{"compound": "amorphous In-Ga-Zn oxide (In:Ga:Zn = 2:3:1)", "system": "O atom (bonded to 2 In and 2 Ga at 1.90 to 2.37 Å), defect-free, quenched sample 2", "method": "r²SCAN with semicore states", "remark": "such values missed their lab check; a learned potential made the glass", "C_Q (e²qQ/h) of ¹⁷O [MHz]": -2.90}
{"compound": "low-density amorphous InGaZnO4 (5.53 g/cm³)", "system": "O atom (bonded to 3 In; 3.48 Å from the defect) at interstitial H (charge -1; as a hydroxyl; nearest metals In at 2.6 Å, Ga at 2.6 Å, Ga at 3.1 Å, In at 3.3 Å and Ga at 3.4 Å)", "method": "HSE06 on r²SCAN geometries", "remark": "such values missed their lab check; a learned potential made the glass; metals trap two of the electrons, and in HSE06 such forms are almost never as stable as charge +1", "C_Q (e²qQ/h) of ¹⁷O [MHz]": 3.28}